Computed values

TaPd2Se4 (Pbam) was studied in r²SCAN+rVV10, where its V/N equals 20.5 Å³/atom. Within r2SCAN meta-GGA, AgGeF3 (P1) is found to have a calculated density of 5.44 g/cc, an E_compound − E_competing phases of 37 meV atom⁻¹, an energy of cohesion of 3.79 eV per atom and a DOS at EF of 0.05 per eV per atom. a Zr3O(11-23) slab (R-3m, no. 166) was studied in r2SCAN meta-GGA, where its surface energy per unit area equals 1.79 J m-2. Ag3GaI4 (P63mc, no. 186) was studied in r²SCAN+rVV10, where its calculated density equals 5.09 g/cc, its E_compound − E_competing phases equals 162 meV atom⁻¹ and its energy of cohesion equals 2.49 eV per atom. ordered Ge0.25Si0.75O2 (P3221, no. 154) was studied in r2SCAN meta-GGA, where its calculated band gap equals 5.74 eV. LiSrAs (Pnma, no. 62) was studied in r²SCAN+rVV10, where its ΔE for As(s) release equals 3.65 eV per As atom. Within r2SCAN meta-GGA, BeB12N2 (R-3m, no. 166) is found to have a shear modulus μ of 216 GPa and a Young's modulus of elasticity of 503 GPa. FeMoO3 (P-31c, no. 163) was studied in r²SCAN+U, where its bulk modulus K equals 196 GPa. La2Mo2Te5 (P21/m, no. 11) was studied in r²SCAN+rVV10, where its V/N equals 31.5 Å³/atom. Within HSE06 hybrid DFT, LaAlTcO5 (C2/c, no. 15) is found to have a calculated minimum direct energy gap of 3.32 eV. CoGeS4 (P1, no. 1) was studied in r²SCAN+rVV10, where its calculated density equals 3.83 g/cc, its E_compound − E_competing phases equals 92 meV atom⁻¹, its energy of cohesion equals 3.92 eV per atom and its DOS at EF equals 0.05 per eV per atom. SnGe2 (P42/ncm, no. 138) was studied in r2SCAN meta-GGA, where its V/N equals 27.3 Å³/atom.